{"formula": "HfVPt2Se8", "sg": "P2/m", "case": "spins ferromagnetic", "xc": "HSE06+D3(BJ)", "density of electronic states g(E) within roughly 0.4 eV on either side of the Fermi level [states/eV per atom]": 0.256, "spin polarization around the Fermi energy [%]": 25.79, "maximum local spin moment [μ_B]": 1.784}
{"formula": "Be2 Hg2 Mg1 Te5", "sg": "I-4m2, No. 119", "xc": "DFT (PBEsol)", "compression modulus [GPa]": 47}